DFT results

* tetragonal Al20Si4P15 (space group I-4m2, #119): r2SCAN, from the optical spectrum free-carrier plasma energy 1.83 eV
* tetragonal AgZn2InSe4 (space group I-4, #82): r2SCAN+rVV10 magnetization M 0.00 μB/atom
* cubic Li2O (space group Fm-3m, #225), temperature: 300: r2SCAN lattice contribution to the c-axis thermal conductivity at 300 K from Boltzmann transport theory at the r2SCAN level 22.39 W/mK
* tetragonal PbSe(001) surface (space group I4_1/amd, #141): r2SCAN+rVV10 ionization potential (IP) 4.63 eV